DFT results

Task: estimate the PBEsol+SOC result for a neutral Si vacancy in PuSi2 (space group P6/mmm) (36-atom cell) (remark: not the ground state).
Answer: electronic density of states near the Fermi level (within about 0.4 eV) 1.703 states/eV per atom, max. atomic spin moment ms 4.329 Bohr magnetons and maximum magnitude of the site-projected orbital moment 2.459 Bohr magnetons

Task: estimate the DFT (PBEsol) result for substitutional Si on the Al site (next to 6 Al, 6 Cu and 2 Ni) in Ir2NiCu2Al5 (space group Amm2, No. 38) (1-in-20 replacement).
Answer: electronic density of states near the Fermi level (within about 0.4 eV) 0.306 states/eV per atom

Q: What does DFT (PBEsol) give for Fe3CoNi6 (space group P21/m, No. 11)?
A: The electronic density of states near the Fermi level (within about 0.4 eV) is 0.882 states/eV per atom, the spin polarization around the Fermi energy is -48.06 %, the G_Hill is 102.3 GPa, the Hill Young's modulus EH is 265.9 GPa, the max. atomic spin moment ms is 2.707 Bohr magnetons and the isotropic Poisson ratio (VRH) is 0.299.

Q: What does vdW-DF-C09 give for CuPtSb (space group F-43m, No. 216)?
A: The electronic density of states near the Fermi level (within about 0.4 eV) is 0.489 states/eV per atom.

Q: What does HSE12s give for the neutral O interstitial in ordered W0.5Mo1.5C (space group P2, No. 3) (24-site supercell)?
A: The electronic density of states near the Fermi level (within about 0.4 eV) is 0.465 states/eV per atom.

Task: estimate the r2SCAN meta-GGA result for substitutional Al on the Mg site (9-fold site) in Mg2AuGa2 (space group C2/m, No. 12) (1-in-12 replacement).
Answer: electronic density of states near the Fermi level (within about 0.4 eV) 0.284 states/eV per atom

Q: What does SCAN+rVV10 give for a neutral missing Hf atom in Hf2Cr3Mn (space group R-3m, No. 166) (24-site supercell)?
A: The electronic density of states near the Fermi level (within about 0.4 eV) is 0.929 states/eV per atom.

Task: estimate the DFT-LDA result for Pt substituting for Ag in Pd5Au4Ag2 (space group P-1) (1 in 6).
Answer: electronic density of states near the Fermi level (within about 0.4 eV) 0.838 states/eV per atom